First-principles data

Q: What does r²SCAN ΔSCF on r²SCAN+rVV10 geometries give for a Cl atom (bonded to Ta of the surface) of reacted InCl3 (split into Cl2In (on Ta) and Cl (on Ta)) on uncovered, distorted (100) face of TaN in its cubic phase (coverage 0.65 × 10¹⁴ cm⁻²) (remark: its lab check passed, but had no case like this; the thin slab distorts; the surface is metastable, as it has a lower form; the slab is probably too thin, so it may be 0.4 eV off; other products may be lower)?
A: The EB(Cl 2p3/2) (EF = 0, calibrated to one experimental line) is 198.39 eV.

Task: estimate the r²SCAN+rVV10 with HSE06 band edges result for the Ar interstitial in 2H-MoSe2 (dopant-favourable growth limit, μ_Ar − μ_Ar(elemental) = 0 eV) (remark: a lower state may be missing; not converged with the cell's size; not checked against measurements).
Answer: formation energy at the VBM for charge state 0 3.53 eV and formation energy for EF in the middle of the band gap 3.53 eV

Task: estimate the ωB97X-D3(BJ) result for gaseous Nb(SiMe3)F4⁻ (doublet, anion of: tetrafluoro(trimethylsilyl)niobium).
Answer: interatomic distance d(Nb-Si) 2.588 Å, shortest Nb–F bond length (central atom to ligand) 1.898 Å, maximum Nb–F distance (central atom to ligand) 1.989 Å, smallest angle subtended at niobium by two bonded fluorine atoms 89 °, maximum F-Nb-F angle 176 ° and narrowest F–Nb–Si angle 89 °

Task: estimate the transition-state theory on r²SCAN+rVV10 result for the ligand transfer F* + SOCl2 → Cl* + SOFCl, which hands Cl to a top Al atom (originally bonded to 5 F) on α-AlF3(01-12) at its fivefold-coordinated site (surface unit cell of 1.92 nm²) (remark: this method missed its lab check on barriers; a higher saddle may lie on the way; a lower path may exist; the barrier may be largely the molecule's release from another site; the products lie above the transition state).
Answer: lg(r/s⁻¹) per free surface site at 350 °C, starting from the gas at a pressure of 1 Torr -0.4, log10 of the rate constant (s⁻¹) from the adsorbed state at 150 °C -5.6, log10 of the rate constant (s⁻¹) from the adsorbed state at 250 °C -2.0 and log10 of the rate constant (s⁻¹) from the adsorbed state at 350 °C 0.5

Q: What does HSE06 on r²SCAN geometries give for a Zn atom (with a share of the trapped electrons; neighbours O at 1.97, 2.06 and 2.23 Å; nearest metal Ga at 2.57 Å; 3.48 Å from the defect) at an O vacancy holding one H (charge -1; as H on metal; the missing O was bonded to 1 Ga and 3 Zn; nearest metals Zn at 1.8 Å, Zn at 1.9 Å, Ga at 2.3 Å, Zn at 2.4 Å and Zn at 3.3 Å) in amorphous gallium-zinc oxide (1:2 Ga:Zn) (remark: such values missed their lab check; a learned potential made the glass; metals trap two of the electrons, and in HSE06 such forms are almost never as stable as charge +1; includes a lasting rearrangement of the glass; the sign means little, as η is near 1)?
A: The ⁶⁷Zn quadrupole coupling constant (C_Q) is 21.8 MHz and the electric field gradient asymmetry parameter is 0.98.

Task: estimate the DFT (PBEsol) result for the band of the Si-O stretch of OH bonded to Si (mixed with the motion of the slab's own bonds; 2 modes per cell) at the reacting site before the step O-HfCl3* + tBuOH → O-HfCl2(OtBu)* + HCl (earlier: HfCl4 binds at O-H and loses Cl as HCl) on (101) surface of α-cristobalite SiO2 with 4.9 Q³ silanols/nm² (1.6 nm² supercell).
Answer: average length of the stretching bonds 1.623 Å

Q: What does harmonic transition-state theory on optB88-vdW//rev-vdW-DF2 give for the reaction Rh(C2H4)2(acac)* → Rh(CH3C(O)CHC(CH2)O)(C2H4)2* + H* on Rh(211) precovered with 5.6 Al per nm² (1.78 nm² cell, acac: acetylacetonate) (remark: the same calculation in rev-vdW-DF2 missed its lab check on clean surfaces' barriers; may be too fast, as any rise to the separated fragments isn't counted)?
A: The log10 γ at 300 °C, γ = reaction probability per gas-surface collision is 0.0.

Task: estimate the r²SCAN+rVV10 result for AlN:Ti,C (rock salt, Ti cation fraction 8.33%, C anion fraction 8.33%) (stress-free, Al44Ti4C4N44 SQS supercell, one configuration).
Answer: volume per cation site 16.88 Å^3

Q: What does optB88-vdW//rev-vdW-DF2 give for the reaction SiH3N(CH3)2* → SiH2N(CH3)2* + H* on Si-terminated tetragonal MoSi2(112) precovered with 1.8 C6H6 per nm² (1.65 nm² cell) (remark: the same calculation in rev-vdW-DF2 missed its lab check on clean surfaces' barriers; the barrier may be too high, as the path starts above the reactants' lowest state; the clean surface's cell may differ in width)?
A: The transition-state energy relative to that on the clean surface, both referenced to the gas phase is 0.67 eV.

Q: What does DFT (r2SCAN) give for cadmium-doped GaSb (F-43m) with a dopant concentration of 5.5×10²⁰ atoms/cm³ (3.12% of the gallium replaced) (periodic dopants (q = 0), undoped r2SCAN+rVV10 cell) (remark: not checked against measurements)?
A: The computed change in Eg due only to the lattice strain from the dopants is -0.035 eV.

Task: estimate the DFT (PBEsol) result for Cu self-diffusion along the coincidence interface of Cu(111) with N-terminated TiN(111) (surface cell ratio 4:3, misorientation 30°, ε1 = -2.4% and ε2 = -2.4% in TiN) (remark: the same calculation in r2SCAN missed its lab check; an idealized interface).
Answer: [-101] diffusion activation energy, migration plus any defect formation 1.02 eV and [1-21] diffusion activation energy, migration plus any defect formation 1.02 eV

Task: estimate the r²SCAN with half a core hole result for an O atom (of a hydroxyl; neighbours In at 2.15 Å (which has 6 O), In at 2.16 Å (5 O); H at 1.005 Å; 1.01 Å from the defect) at interstitial H (charge +1; as a hydroxyl; nearest metals Zn at 2.2 Å, In at 2.5 Å, In at 2.7 Å, Zn at 2.8 Å and Zn at 2.9 Å) in amorphous indium-zinc oxide (1:2 In:Zn) (broadening width 1 eV, energies corrected to reproduce the experimental peak in ZnO) (remark: not checked against measurements; a learned potential made the glass).
Answer: O K-edge absorption cross section at the 1st of 3 peaks 0.67 Mb, maximum cross-section σ_max of O K-edge absorption peak 2 of 3 1.24 Mb and absolute height of the 3rd of 3 oxygen K-edge absorption peaks 0.45 Mb

Task: estimate the PBE0-D3(BJ)/SMD//B3LYP-D4 result for aqueous Si-Br scission on post-halogen-etch Si (Si(SiH3)3-Br cluster) with F⁻ as the attacking species (2 additional explicit H₂O, etchant at 1 mol L⁻¹, associative reaction path) (remark: this method missed its lab check; no saddle was found, so a constrained structure stands in for it).
Answer: Gibbs free energy of TS2 (Si–Br bond cleavage) relative to the separated reactants at 25 °C -36.8 kJ mol⁻¹

Task: estimate the RPBE ΔSCF on r²SCAN+rVV10 geometries result for an O atom (bonded to C; one of 7 alike) of intact adsorbed Co2(CO)8 on bare CoSi2(111), ending in a Si-Co-Si trilayer (coverage 0.91 per nm²) (remark: its lab check passed, but had no case like this; at best metastable, as a reacted form is lower; a charge-transfer final state, so the main line may lie higher).
Answer: EB(O 1s) (EF = 0, calibrated to one experimental line) 533.06 eV

Task: estimate the hybrid DFT (HSE06) result for Ag on Ba's site in rhombohedral BaTiO3 in R3m.
Answer: r_min(Ag–O), charge state q = +1 1.99 Å, Ag displacement from the ideal lattice site, charge state +1 1.39 Å, r_min(Ag–O), charge state q = -1 2.61 Å and Ag displacement from the ideal lattice site, charge state -1 0.22 Å

Q: What does r²SCAN+rVV10 give for ZrCl4 adsorbed on hydroxylated tetragonal SrTiO3(001), SrO-ended, with 3.3 OH that bridge two Sr and 3.3 lattice OH per nm² (coverage 0.83 per nm², intact) (remark: the real surface's reconstruction is left out; the surface is metastable, as it has a lower form; a bond of the surface opens)?
A: The adsorption-induced deformation energy of the surface is 2.41 eV, the adsorbate distortion energy is 2.34 eV, the adsorbate-surface interaction energy E_int at the adsorbed geometry is -8.86 eV, the nonlocal correlation contribution to the adsorption energy (dispersion) is -0.57 eV, the ΔZPE of adsorption is 0.03 eV and the highest harmonic wavenumber of the adsorbate is 343 1/cm.

Q: What does r²SCAN+rVV10 with HSE06 band edges give for Si on Te's site in Mg3CdTe4 in P-43m (an ordered alloy) (remark: a further charge may be stable; a charge may not be stable)?
A: The highest stable charge state is 4 e.

Q: What does transition-state theory on r²SCAN+rVV10 with PBEsol's prefactor give for an isolated Ni adatom on V(110) (remark: this method missed its lab check on barriers; the slab's magnetism may be an artefact)?
A: The hop frequency per pathway in the easiest direction at 25 °C is 7.6e+06 s⁻¹, the hop frequency per pathway in the easiest direction at 100 °C is 9.5e+07 s⁻¹, the hop frequency per pathway in the easiest direction at 250 °C is 1.7e+09 s⁻¹ and the hop frequency per pathway in the easiest direction at 400 °C is 8.2e+09 s⁻¹.

Q: What does HSE06 on HSE06+D3(BJ) geometries give for an added Cl atom (bonded to 2 Hf at 2.47 to 2.64 Å with an angle of 92°; 0.9 Å into the amorphous HfO2 from the interface) at an O dangling bond (backed by two Hf) with Cl in place of the O (charge 0; 0.9 Å into the amorphous HfO2 from the interface) in a stack of amorphous HfO2 on monolayer WSe2 (remark: one small model of the interface)?
A: The net charge on Cl from ground-state IAO population analysis is -0.31 e.

Task: estimate the hybrid DFT (HSE06) result for intralayer Ru interstitial in free-standing monolayer 2H-WS2 (remark: its charges may be different centres).
Answer: thermodynamically stable charge state with the Fermi level at mid-gap 0.00 e, most positive stable charge state 1 e and minimum stable defect charge q_min 0.00 e

Q: What does HSE06 on r²SCAN geometries give for an O atom (bonded to 2 In and 2 Ga at 1.94 to 2.23 Å) in amorphous indium-gallium oxide (2:1 In:Ga) (quenched sample no. 5, free of defects) (remark: such values missed their lab check; a learned potential made the glass)?
A: The nuclear quadrupole coupling constant C_Q of ¹⁷O is -2.74 MHz.

Q: What does hybrid DFT (HSE06) give for Cu at the Y position in bixbyite Y2O3 (charge -1, spin 1/2, on the Y site with 6 O at a mean 2.28 Å, about C1 symmetry, nucleus: O with 1 Cu at 2.13 Å and 3 Y at 2.24 to 2.34 Å, 2.13 Å from the atom with the most spin)?
A: The ¹⁷O principal hyperfine coupling constant (smallest in magnitude) is -20.3 MHz, the intermediate-magnitude principal value of the ¹⁷O hyperfine tensor is -20.5 MHz, the largest-magnitude principal value of the ¹⁷O hyperfine tensor is -60.6 MHz and the core-polarization contribution to the ¹⁷O isotropic hyperfine coupling constant is 10.7 MHz.

Q: What does r²SCAN+rVV10 give for a parallel bilayer of boron phosphide sliding from Ab Bc to Ab Ca stacking (sites lettered from the bottom, anions in capitals) (remark: not checked against measurements)?
A: The 2D elastic tensor component C11 of one layer is 154.1 N/m and the 2D elastic tensor component C12 of one layer is 39.8 N/m.

Q: What does r²SCAN+rVV10 give for one H2O molecule in amorphous Y2Si2O7 network (most stable location in one simulation box, center-to-nearest-atom distance in undisturbed glass: 2.49 Å, shortest contact: H···O 1.58 Å) (remark: not checked against measurements; a learned potential made the glass; for the intact gas, which may also react with the glass)?
A: The solution energy (relative to the free gas, negative if bound) is -1.74 eV and the vibrational zero-point contribution to the solution energy E_sol is 0.13 eV.

Task: estimate the hybrid DFT (HSE06) result for N at the O position complexed with Sr at the Hf position in ZrHfO4 in Pc (polar orthorhombic phase, Hf and Zr in alternate (001) planes, charge +2, spin 1/2, on the O site with 2 Hf and 1 Zr at a mean 2.11 Å, about C1 symmetry, nucleus: Hf with 7 O at 2.01 to 2.35 Å and 1 N at 2.65 Å, 2.65 Å from the atom with the most spin).
Answer: net unpaired spin inside the atomic Voronoi polyhedron 0.001 electrons

Q: What does r²SCAN molecular dynamics give for one impact of a neutral 25 eV Ar atom on Cl-terminated Si(100)-(2×1) with 6.8 Cl per nm² replaced by F (at normal incidence onto a 0 K slab, aimed 0.1 Å from the highest Si, flight line 0.59 Å from F (1.5 Å above the top) and 0.10 Å from Si (at the top), depth below the top host atom, heights above it negative) (remark: one trajectory, not a mean)?
A: The distance from the projectile to the nearest atom at 1.2 fs is 3.23 Å, the distance from the projectile to the nearest atom at 7.1 fs is 2.59 Å, the distance from the projectile to the nearest atom at 13 fs is 1.99 Å, the distance from the projectile to the nearest atom at 20.4 fs is 1.58 Å, the distance from the projectile to the nearest atom at 30.5 fs is 2.30 Å and the distance from the projectile to the nearest atom at 43.4 fs is 2.29 Å.

Task: estimate the ωB97M-V/SMD//B3LYP-D4 with no outer waters result for [Ge(C3H2O4)(H2O)] in aqueous solution (trigonal pyramidal, singlet, ligand bound by 2 carboxyl O; ligand, in any protonation state: malonate).
Answer: Ge partial atomic charge (IAO) 0.98 e, malonate ligand IAO charge -1.21 e, total IAO partial charge of the H₂O ligand 0.23 e and q_IAO(most positive H) 0.449 e

Q: What does HSE06 on r²SCAN+rVV10 geometries give for antipolar orthorhombic Pbca HfO2 with a neodymium cation fraction of 6.25% and a compensating oxygen-vacancy concentration of 1.56% of O sites (epitaxial constraint: polar phase (001), biaxial strain 0%, orientation of lowest energy for this phase, 1 SQS, Hf30Nd2O63) (remark: not checked against measurements; 4f levels left out)?
A: The computed band gap (counting any defect levels) is 5.7 eV.

Q: What does rev-vdW-DF2 give for a bilayer of PtSSe (S-Pt-Se from the bottom) on PtSSe (Se-Pt-S from the bottom) in AcB BaC stacking (sites lettered from the bottom, anions in capitals) (remark: not checked against measurements; sensitive to the choice of valence shells)?
A: The energy relative to AcB CbA stacking is 84.82 meV per unit cell and the interlayer spacing d (between the facing atomic planes) is 3.573 Å.

Q: What does r²SCAN with HSE06 band edges give for P at the Al position in monoclinic Al7InN8 in Cm (ordered compound, not a random alloy, Wyckoff site 2a, 4 × N at d_avg = 1.91 Å) (remark: a charge may not be stable; the host's gap may be too narrow)?
A: The transition level ε(2-/0) measured from the VBM is 4.32 eV and the transition level ε(2-/0) measured down from the CBM is 0.21 eV.

Task: estimate the r²SCAN on r²SCAN+rVV10 geometries result for a surface Si atom (bonded to 4 N, and to O of the adsorbate; 1.5 Å below the adsorbate-free surface's top heavy atom) beside reacted acetic acid (split into C2H3O2 (on Si) and H (on N)) on amorphous Si3N4 surface bearing 4.3 F nm⁻² and 4.3 NH nm⁻² (coverage 0.86 × 10¹⁴ cm⁻²) (remark: one small patch, and a learned potential made the glass; the surface is metastable, as it has a lower form; other products may be lower).
Answer: ground-state q_Bader(Si) 3.09 e and q_Bader(Si) with the core hole (hole charge included) 2.94 e

Q: What does r²SCAN+rVV10 give for a single Zn adatom at an A step (with a square microfacet) of Hf(0001) (remark: the slab's magnetism may be an artefact)?
A: The energy at the lower step edge relative to the terrace is -0.492 eV.